First-principles data

With r²SCAN+rVV10 on rev-vdW-DF2 geometries, we obtain for an ordered monolayer of the alcohol C18H38O (R-OH → RO* + ½ H2, R = octadecyl) on bare Rh(111) surface (remark: this kind of calculation missed its lab check) a packing density with the lowest energy per molecule among 4.02, 4.6 and 5.36 of 4.02 molecules/nm². With rev-vdW-DF2, we obtain for an ordered monolayer of the alcohol C12H26O (R-OH → RO* + ½ H2, R = dodecyl) on bare Ag(111) surface (remark: this kind of calculation missed its lab check) a packing density with the lowest energy per molecule among 3.97, 4.63 and 5.56 of 3.97 molecules/nm². With BEEF-vdW on rev-vdW-DF2 geometries, we obtain for an ordered monolayer of the alkyne C8H6 (R-C≡CH → RCC* + ½ H2, R = phenyl) on bare Ir(111) surface (remark: this kind of calculation missed its lab check) a packing density with the lowest energy per molecule among 3.93, 4.49 and 5.24 of 3.93 molecules/nm². With rev-vdW-DF2, we obtain for an ordered monolayer of the phosphonic acid C11H26NO3P (R-PO(OH)2 → RPO3H* + ½ H2, R = 11-aminoundecyl) on bare (110) surface of NiAl (remark: this kind of calculation missed its lab check) a preferred areal density based on per-molecule energy (3.46 versus 4.33) of 4.33 molecules/nm². Calculations on an ordered monolayer of the phosphonic acid C12H27O3P (R-PO(OH)2 → RPO3H* + ½ H2, R = dodecyl) on bare RuAl(110) with r²SCAN+rVV10 on rev-vdW-DF2 geometries (remark: this kind of calculation missed its lab check; r2SCAN+rVV10's magnetism here may be an artefact) yield a preferred areal density based on per-molecule energy (3.19 versus 3.99) of 3.19 molecules/nm².